Calculated properties

unsupported (110) thin film of fluorite-structured CeO2 (Fm-3m) with 12 cation layers, no adsorbates by r²SCAN+rVV10 (remark: not checked against measurements) => layer-averaged cation Bader charge (cation layer 1 from the surface, mean of top and bottom) 2.31 e, layer-averaged cation Bader charge (cation layer 2 from the surface, mean of top and bottom) 2.38 e, layer-averaged cation Bader charge (cation layer 3 from the surface, mean of top and bottom) 2.38 e, layer-averaged cation Bader charge (cation layer 4 from the surface, mean of top and bottom) 2.38 e, layer-averaged cation Bader charge (cation layer 5 from the surface, mean of top and bottom) 2.38 e, layer-averaged cation Bader charge (cation layer 6 from the surface, mean of top and bottom) 2.38 e
aqueous-phase reaction between NH3 and Zr(OH)3(OZr(OH)3) producing Zr(OH)3(NH2) and Zr(OH)4, solutes in molecular (undissociated) form, 1 M in pure water, implicit solvation only by PBE0-D3(BJ)/SMD//B3LYP-D4 (remark: checked against only a few measurements) => Gibbs free energy of reaction at 25 °C 67.2 kJ/mol
gaseous ZrCl(OMe)2, name: chlorodimethoxozirconium by binary-encounter-Bethe (BEB) theory on Hartree-Fock orbitals with an ωB97M-V threshold (remark: not checked against measurements; Hartree-Fock's electronic state may differ from DFT's) => ionization rate constant Kiz for Maxwellian electrons at Te = 2 eV 7.7e-16 m³/s, ionization rate constant Kiz for Maxwellian electrons at Te = 3 eV 4.2e-15 m³/s, ionization rate constant Kiz for Maxwellian electrons at Te = 5 eV 2.3e-14 m³/s, ionization rate constant Kiz for Maxwellian electrons at Te = 10 eV 1.1e-13 m³/s
amorphous oxide of In and Zn in the atomic ratio 1:3, O atom (bonded to 1 In and 3 Zn; 3.43 Å from the defect) at an O vacancy (charge 0; the missing O was bonded to 3 In and 1 Zn; nearest metals In at 2.0 Å, In at 2.0 Å, In at 2.7 Å, Zn at 2.7 Å and Zn at 2.9 Å) by LAK on r²SCAN geometries (remark: such values missed their lab check; a learned potential made the glass; it may ionize in a larger cell) => electric quadrupole coupling constant C_Q of the O-17 nucleus 3.76 MHz
W single atom on a free-standing 1H-WSe2 monolayer with a single O-for-Se substitution in the top Se layer, as adsorbed, incident from above by r²SCAN+rVV10 (remark: this method missed its lab check) => height relative to the layer mid-plane (negative below) 1.70 angstrom
a-SiO2 with a surface OH coverage of 4.1 per nm², reaction MoOF4 → MoOF3* + F* at a full inhibitor layer of bis(dimethylamino)dimethylsilane (bound by SiMe2(NMe2)2 + H* → SiC4H12N* + C2H7N; 2.1 per nm²), in-plane cell area 1.45 nm², pressure of the gas 10 Pa by transition-state theory on HSE06-D3(BJ)//r²SCAN+rVV10 (remark: not checked against measurements; from a constrained structure, not a true saddle; one patch of a glass that a learned potential made; the slab has a lower form; with estimated vibrations) => log k (base 10, k in s⁻¹) for the surface reaction from the adsorbed state at 400 °C -0.1
bare, unpassivated (10-10) GaN, surface N atom (bonded to 3 Ga, and to Si of the adsorbate; 0.2 Å above the adsorbate-free surface's top heavy atom) beside reacted SiMe3(NMe2) (split into C4H12NSi (on Ga and N) and CH3 (on Ga)), 1.01 nm⁻² coverage by r²SCAN ΔSCF on r²SCAN+rVV10 geometries (remark: its lab check passed, but had no case like this; other products may be lower) => N 1s core-electron binding energy (CEBE) from the adsorbate-free substrate's vacuum level on a scale anchored to one measured line 402.38 eV, N 1s relative binding energy (substrate line set to zero) 0.59 eV, ΔBE_initial(N 1s) vs. substrate peak 0.32 eV, final-state term of ΔEB(N 1s) relative to the substrate peak 0.27 eV
[Sb(C5H7O2)(OH)2] in water, seesaw, singlet, ligand bound by 2 carbonyl O; ligand, in any protonation state: acetylacetonate by ωB97M-V/SMD//B3LYP-D4 with no outer waters => HOMO energy level (E_HOMO) -9.072 eV, ε_LUMO (orbital may be diffuse) 0.514 eV, ΔG_solv (implicit solvent) -69.5 kJ/mol, total dipole moment 7.11 D
Cl interstitial in amorphous Ga2O3, at a site where it rests at charge -1 as a chloride ion, with Cl bonded to Ga at 2.30 Å, Fermi level at the conduction band minimum, against ½Cl2 by hybrid DFT (HSE06) (remark: a learned potential made the glass; not checked against measurements; one site in one model) => formation energy in charge state -1 -1.04 eV
N dangling bond bonded to two Si and one Ga, close to the interface of Si3N4 on polar GaN faces, 1.4 Å into the amorphous Si3N4 from interface 1, the Ga face, (0001), of GaN against Si3N4, Fermi level at the VBM of GaN, against H2 molecules by DFT (r2SCAN) (remark: one site in one model; not checked against measurements) => E^f (q = -1), H-passivated site as reference 2.65 eV
silicon-rich amorphous SiN:H network in which H makes up 13% of the atoms (Si52N56H16 cell), reaction Si-N + H2 → Si-H + H-N of one molecule with one Si-N bond, at one 1.79 Å bond picked as typical, with the attacked Si bonded to 1 H, 2 N and 1 Si, and the leaving N to 3 Si at angles of 108° and 115° to the bond by r²SCAN on r²SCAN+rVV10 geometries (remark: the same calculation in r2SCAN+rVV10 missed its lab check on reaction energies; the glass is a bond-switching model) => E(product) − E(empty glass) − E(free molecule) 1.17 eV
surface reaction SiH3F_ads → SiH3_ads + F_ads on single-crystal Mo(110) by RPBE//rev-vdW-DF2 (remark: not checked against measurements) => reaction energy E_rxn, non-interacting separate adsorbates 0.31 eV
baddeleyite-type hafnium oxide, vacancy-silicon pair (v_Hf–Si_Hf), q = -4, point group C1 by PBEsol at r²SCAN's lattice => average Si–O bond length over 2 bonds to the defect Si 1.588 angstrom
(010)-oriented 180° domain boundary in polar orthorhombic Hf0.982Si0.018O2, space group Pca2_1, phase flip of the tetragonal pattern, polar layers coincident across the wall, Pbca-like local stacking, a single random decoration of 168 lattice sites by r²SCAN+rVV10 (remark: not checked against measurements) => domain-wall energy -37 mJ/m²
gaseous CH3NHCHCH2 by PBE0-D3(BJ) => shortest C-H distance 1.080 angstrom, max. C-H bond length 1.10 angstrom, C-C distance 1.34 Å, shortest C-N distance 1.370 angstrom, max. C-N bond length 1.44 angstrom, distance between bonded N and H atoms 1.00 angstrom
gaseous CBr2I2, name: dibromodiiodomethane by ωB97X-D3(BJ) => ZPE correction 0.190 eV, min. harmonic vib. freq. 102 cm⁻¹, highest harmonic frequency ω_max 721 cm⁻¹